Computed values

According to DFT (PBEsol), In4GaAsSb4 (Imm2, #44) has an E_form of -0.09 eV/atom.